Calculated properties

Si$_3$N$_4$(0001) (β phase, NH$_2$: 6.0 nm⁻², NH: 6.0 nm⁻²), N atom (in Cl4H5HfN3Ta; bonded to H, Ta and Hf) of the adsorbed product of the step Hf-N-H* + TaCl5 → Hf-N-TaCl4* + HCl (earlier: HfCl4 binds at N-H and loses Cl as HCl, then NH3 replaces the grafted group's Cl with NH2, releasing HCl (three times)), adsorbed at a surface density of 0.67 × 10¹⁴ per cm² | r²SCAN on r²SCAN+rVV10 geometries (remark: the product may have lower forms) | ground-state Bader charge of N -1.41 e | Bader charge on N in the core-hole state, including the charge of the hole -1.28 e | adsorbate Bader electron gain in the core-hole state (overstates charge transfer) 0.17